{"formula": "Mo4 Nb3 W1", "sg": "P4/mmm, No. 123", "xc": "MACE-MPA-0 (machine-learned potential)", "remark": "without LO-TO splitting", "top zone-centre optical mode [1/cm]": 257}
{"formula": "O1 Y4", "sg": "Pm3̄m, No. 221", "xc": "LDA", "remark": "without LO-TO splitting", "top zone-centre optical mode [1/cm]": 295}
{"formula": "Rh3 Ru1", "sg": "Pmmm, No. 47", "xc": "BEEF-vdW", "remark": "without LO-TO splitting", "top zone-centre optical mode [1/cm]": 219}
{"formula": "Ti2Mo2C3", "sg": "C2/m", "xc": "GGA-PBEsol", "remark": "without LO-TO splitting", "top zone-centre optical mode [1/cm]": 733}